Simulation summary

Crystal & Space group & Case & Functional & Remark & Result \\
\hline
C$_{4}$H$_{12}$Si & #62 & at 4 GPa & DFT (LDA) & - & computed smallest valence-to-conduction band gap at the same k-point 6.140 eV \\
Pb$_{4}$GaTaO$_{8}$ & #65 & - & DFT (r2SCAN) & - & computed smallest valence-to-conduction band gap at the same k-point 2.159 eV \\
MgPbSn2Se4 & P2/m & +5.4% shear strain between [100] and [010] & r2SCAN0 & - & computed band gap E$_{g}$ 0.34 eV \\
In$_{8}$P$_{3}$Sb$_{5}$ & #8 & Cm atomic arrangement with 46% mixed pairs & MS-B86bl & doubtful: it includes the strain energy of another functional's geometry & total energy with respect to the Cm configuration with 54% unlike-atom pairs 13.03 meV atom⁻¹ \\
Pt$_{4}$Cu$_{3}$Sn & #139 & - & SG4 & - & formation energy from the elements -0.30 eV atom⁻¹ \\
LiHS & #26 & - & DFT (PBEsol) & without LO-TO splitting & highest Γ-point phonon frequency 2570 1/cm \\
Rb2KAu3Bi2 & R-3m & - & MACE-MPA-0 (machine-learned potential) & - & formation energy from the elements -0.36 eV atom⁻¹ \\
Ca$_{2}$Ga$_{2}$O$_{5}$ & #46 & +2% biaxial strain parallel to (001) & evGW0@r2SCAN & - & computed band gap E$_{g}$ 4.04 eV \\
MgIr$_{2}$O$_{6}$ & #113 & - & MACE-MPA-0 (machine-learned potential) & - & lowest q = 0 optical phonon frequency ν$_{opt}$ (minus sign if imaginary) 93.94 1/cm \\
UVC$_{2}$ & #62 & [001] axis strained uniaxially by +2.25% & PET-OMat-S (machine-learned potential) & - & E$_{strain}$ 5.859 meV atom⁻¹; uniaxial stress (tension positive) 7.137 GPa \\
Ti$_{2}$MnRh$_{2}$NiGa$_{2}$ & #115 & - & AM05 & - & density of states within about 0.2 eV of the Fermi energy 0.429 states/eV per atom \\
FeCo3Ni3 & R3m & - & MACE-MPA-0 (machine-learned potential) & - & elastic constant C$_{44}$ 78.99 GPa; Voigt-Reuss-Hill Poisson ratio ν$_{VRH}$ 0.295; polycrystalline longitudinal sound velocity 5.997 km/s; transverse elastic wave velocity in the polycrystal 3.233 km/s; Debye temperature from elastic constants 481.5 K \\